Computed values

Compound & Case & Functional & Remark & Result \\
\hline
neutral Si atom interacting with a neutral Rb atom in vacuum & lowest electronic state found, relative to the separate atoms & scalar-relativistic Hartree-Fock & not checked against measurements & interaction energy (0.2 Å apart) 9762.4 eV; interaction energy (0.25 Å apart) 6048.8 eV; interaction energy (0.3 Å apart) 3936.1 eV; interaction energy (0.35 Å apart) 2695.3 eV; interaction energy (0.4 Å apart) 1933.9 eV; interaction energy (0.45 Å apart) 1438.1 eV \\
neutral B atom interacting with a neutral La atom in vacuum & lowest electronic state found, relative to the separate atoms & scalar-relativistic LDA & not checked against measurements & interaction energy (0.15 Å apart) 9249.0 eV; interaction energy (0.2 Å apart) 5336.1 eV; interaction energy (0.25 Å apart) 3298.2 eV; interaction energy (0.3 Å apart) 2167.0 eV; interaction energy (0.35 Å apart) 1503.0 eV; interaction energy (0.4 Å apart) 1083.5 eV \\
neutral Zr atom interacting with a neutral Te atom in vacuum & lowest electronic state found, relative to the separate atoms & scalar-relativistic PBE0 & not checked against measurements & interaction energy (1.4 Å apart) 53.31 eV; interaction energy (1.5 Å apart) 35.73 eV; interaction energy (1.6 Å apart) 23.65 eV; interaction energy (1.8 Å apart) 8.254 eV; interaction energy (2 Å apart) 0.623 eV; interaction energy (2.2 Å apart) -2.834 eV \\
neutral Ca atom interacting with a neutral Zn atom in vacuum & lowest electronic state found, relative to the separate atoms & scalar-relativistic CCSD(T) & not checked against measurements & interaction energy (1.2 Å apart) 40.33 eV; interaction energy (1.8 Å apart) 6.711 eV; interaction energy (2 Å apart) 4.163 eV; interaction energy (2.2 Å apart) 2.608 eV; interaction energy (2.4 Å apart) 1.500 eV; interaction energy (2.6 Å apart) 0.830 eV \\